Simulation summary

We ran PET-OMat-S (machine-learned potential) on tetragonal perovskite HfSrO$_{3}$ ((110) in-plane biaxial strain of +1.5%, no out-of-plane cell relaxation) and found that its energy relative to the unstrained structure is 7.576 meV atom⁻¹ and its average in-plane stress (σ$_{xx}$ + σ$_{yy}$)/2 (tensile > 0) is 5.608 GPa.
We ran r2SCAN on the sodium thallium niobium oxide Na$_{2}$TlNbO$_{4}$ (I-42m, #121) (-2% (001) biaxial strain) and found that its energy relative to the unstrained structure is 2.619 meV atom⁻¹ and its average in-plane stress (σ$_{xx}$ + σ$_{yy}$)/2 (tensile > 0) is -1.192 GPa.
We ran r2SCAN on BeCd2ZnTe4 (R3m) (+1% biaxial strain in the (0001) plane) and found that its energy relative to the unstrained structure is 1.530 meV atom⁻¹ and its average in-plane stress (σ$_{xx}$ + σ$_{yy}$)/2 (tensile > 0) is 0.794 GPa.
We ran MACE-MPA-0 (machine-learned potential) on Ga$_{7}$P$_{3}$As$_{3}$Sb (R3m, #160) (+2.4% uniaxial strain parallel to [0001]) and found that its energy relative to the unstrained structure is 4.624 meV atom⁻¹ and its uniaxial stress (tension positive) is 2.645 GPa.
We ran r2SCAN on CdAg$_{2}$SiSe$_{4}$ (I-42m, #121) (uniaxially strained by +1% along [001], zero transverse strain) and found that its energy relative to the unstrained structure is 0.544 meV atom⁻¹ and its uniaxial stress (tension positive) is 0.675 GPa.
When Hg$_{3}$Cd$_{3}$Se$_{2}$Te$_{4}$ (Cm, #8) (-1.2% uniaxial strain parallel to [010]) is calculated with PBEsol, the energy relative to the unstrained structure is 0.591 meV atom⁻¹ and the uniaxial stress (tension positive) is -0.488 GPa.
When the indium gallium aluminum arsenide InGa$_{2}$AlAs$_{4}$ (Pmm2, #25) (+2.4% (100) biaxial strain) is calculated with PBEsol, the energy relative to the unstrained structure is 11.59 meV atom⁻¹ and the average in-plane stress (σ$_{xx}$ + σ$_{yy}$)/2 (tensile > 0) is 3.133 GPa.
When the magnesium cadmium mercury telluride Mg$_{2}$Cd$_{2}$HgTe$_{5}$ (Imm2, #44) ((100) in-plane biaxial strain of +1.6%, no out-of-plane cell relaxation) is calculated with MACE-MPA-0 (machine-learned potential), the energy relative to the unstrained structure is 4.340 meV atom⁻¹ and the average in-plane stress (σ$_{xx}$ + σ$_{yy}$)/2 (tensile > 0) is 1.178 GPa.
When alpha-HgS ((0001) in-plane biaxial strain of +3%, no out-of-plane cell relaxation) is calculated with PET-OMAD-S+D3(BJ) (machine-learned potential), the energy relative to the unstrained structure is 8.125 meV atom⁻¹ and the average in-plane stress (σ$_{xx}$ + σ$_{yy}$)/2 (tensile > 0) is 1.812 GPa.
We ran PET-MAD-S 1.6 (machine-learned potential) on hcp Ru (P63/mmc) (+2% uniaxial strain along [1-100]) and found that its energy relative to the unstrained structure is 6.423 meV atom⁻¹ and its uniaxial stress (tension positive) is 7.686 GPa.
When the yttrium thallium selenide YTlSe$_{2}$ (P6$_{3}$/mmc, #194) (-1% (0001) biaxial strain) is calculated with PET-OMat-S (machine-learned potential), the energy relative to the unstrained structure is 1.371 meV atom⁻¹ and the average in-plane stress (σ$_{xx}$ + σ$_{yy}$)/2 (tensile > 0) is -0.755 GPa.
We ran LDA on tungstenite (WS$_{2}$) (P6$_{3}$/mmc, #194) (uniaxially strained by +2.25% along [11-20], zero transverse strain) and found that its energy relative to the unstrained structure is 6.459 meV atom⁻¹ and its uniaxial stress (tension positive) is 5.448 GPa.
We ran r2SCAN on the copper cadmium gallium sulfide CuCdGaS$_{3}$ (Cm, #8) (+1.5% (001) biaxial strain) and found that its energy relative to the unstrained structure is 2.735 meV atom⁻¹ and its average in-plane stress (σ$_{xx}$ + σ$_{yy}$)/2 (tensile > 0) is 1.401 GPa.
We ran LDA on the cesium iodide CsI$_{2}$ (C2/m, #12) ((100) in-plane biaxial strain of +2%, no out-of-plane cell relaxation) and found that its energy relative to the unstrained structure is 3.329 meV atom⁻¹ and its average in-plane stress (σ$_{xx}$ + σ$_{yy}$)/2 (tensile > 0) is 0.538 GPa.
We ran PBEsol on the calcium tin sulfide CaSnS$_{2}$ (P4/mmm, #123) ((001) in-plane biaxial strain of +3%, no out-of-plane cell relaxation) and found that its energy relative to the unstrained structure is 18.62 meV atom⁻¹ and its average in-plane stress (σ$_{xx}$ + σ$_{yy}$)/2 (tensile > 0) is 4.053 GPa.
We ran PBEsol on PbSnAu$_{2}$Ag$_{2}$O$_{4}$ (C2, #5) (+1% (001) biaxial strain) and found that its energy relative to the unstrained structure is 0.704 meV atom⁻¹ and its average in-plane stress (σ$_{xx}$ + σ$_{yy}$)/2 (tensile > 0) is 0.672 GPa.
When Bi$_{2}$Na$_{2}$O$_{2}$SSe (P4mm, #99) (-0.75% uniaxial strain parallel to [001]) is calculated with OFR2, the energy relative to the unstrained structure is 0.427 meV atom⁻¹ and the uniaxial stress (tension positive) is -0.556 GPa.
When the indium aluminum nitride InAl$_{2}$N$_{3}$ (I-4m2, #119) (+0.5% (001) biaxial strain) is calculated with PBEsol, the energy relative to the unstrained structure is 0.334 meV atom⁻¹ and the average in-plane stress (σ$_{xx}$ + σ$_{yy}$)/2 (tensile > 0) is 1.018 GPa.
When GaInSeTe (P3m1, #156) (-1.5% (0001) biaxial strain) is calculated with LDA, the energy relative to the unstrained structure is 3.535 meV atom⁻¹ and the average in-plane stress (σ$_{xx}$ + σ$_{yy}$)/2 (tensile > 0) is -1.280 GPa.
We ran r2SCAN on the lead oxide Pb$_{2}$O$_{3}$ (P2$_{1}$/c, #14) (+1% uniaxial strain parallel to [100]) and found that its energy relative to the unstrained structure is 0.552 meV atom⁻¹ and its uniaxial stress (tension positive) is 1.129 GPa.
We ran SOGGA on B1 InN (-2.4% (110) biaxial strain) and found that its energy relative to the unstrained structure is 17.82 meV atom⁻¹ and its average in-plane stress (σ$_{xx}$ + σ$_{yy}$)/2 (tensile > 0) is -9.596 GPa.
We ran LDA on the hafnium selenide HfSe$_{2}$ (R-3m, #166) (+1.5% (0001) biaxial strain) and found that its energy relative to the unstrained structure is 4.400 meV atom⁻¹ and its average in-plane stress (σ$_{xx}$ + σ$_{yy}$)/2 (tensile > 0) is 1.964 GPa.
When the zinc titanium oxide ZnTiO$_{3}$ (P-1, #2) (+1% (001) biaxial strain) is calculated with rigid-ion Morse (force field), the energy relative to the unstrained structure is 1.084 meV atom⁻¹ and the average in-plane stress (σ$_{xx}$ + σ$_{yy}$)/2 (tensile > 0) is 1.215 GPa.
When wurtzite ZnSe (P6$_{3}$mc, #186) (+3% uniaxial strain parallel to [1-100]) is calculated with PET-MAD-S 1.6 (machine-learned potential), the energy relative to the unstrained structure is 4.921 meV atom⁻¹ and the uniaxial stress (tension positive) is 2.329 GPa.
We ran r²SCAN+D4 on the beryllium telluride BeTe (P4$_{2}$/mnm, #136) (+2% uniaxial strain parallel to [110]) and found that its energy relative to the unstrained structure is 1.716 meV atom⁻¹ and its uniaxial stress (tension positive) is 1.193 GPa.
When the calcium indium sulfide Ca$_{2}$In$_{2}$S$_{5}$ (P-3m1, #164) (-1.6% (0001) biaxial strain) is calculated with rVV10, the energy relative to the unstrained structure is 3.804 meV atom⁻¹ and the average in-plane stress (σ$_{xx}$ + σ$_{yy}$)/2 (tensile > 0) is -1.520 GPa.
We ran r²SCAN+SOC on kesterite SnZnAg$_{2}$Te$_{4}$ (+1.5% (001) biaxial strain) and found that its energy relative to the unstrained structure is 1.872 meV atom⁻¹ and its average in-plane stress (σ$_{xx}$ + σ$_{yy}$)/2 (tensile > 0) is 0.611 GPa.
We ran vdW-DF3-opt1 on SnBe$_{2}$SiP$_{4}$ (I-4, #82) (+1% (001) biaxial strain) and found that its energy relative to the unstrained structure is 1.665 meV atom⁻¹ and its average in-plane stress (σ$_{xx}$ + σ$_{yy}$)/2 (tensile > 0) is 1.502 GPa.
We ran PET-OMAD-S (machine-learned potential) on WN2 (Fd-3m) (+3.6% biaxial strain in the (001) plane) and found that its energy relative to the unstrained structure is 17.46 meV atom⁻¹ and its average in-plane stress (σ$_{xx}$ + σ$_{yy}$)/2 (tensile > 0) is 3.079 GPa.
We ran PBEsol on Sn$_{3}$Pb$_{3}$S$_{2}$Se$_{4}$ (P-3m1, #164) (+1.5% uniaxial strain parallel to [1-100]) and found that its energy relative to the unstrained structure is 1.081 meV atom⁻¹ and its uniaxial stress (tension positive) is 0.884 GPa.
When the magnesium telluride MgTe (F-43m, #216) (+2% uniaxial strain parallel to [001]) is calculated with LAK, the energy relative to the unstrained structure is 1.137 meV atom⁻¹ and the uniaxial stress (tension positive) is 0.543 GPa.
We ran PET-OMat-S (machine-learned potential) on Ni3Sn-type InNi$_{3}$ ((11-20) in-plane biaxial strain of +4.5%, no out-of-plane cell relaxation) and found that its energy relative to the unstrained structure is 51.12 meV atom⁻¹ and its average in-plane stress (σ$_{xx}$ + σ$_{yy}$)/2 (tensile > 0) is 12.33 GPa.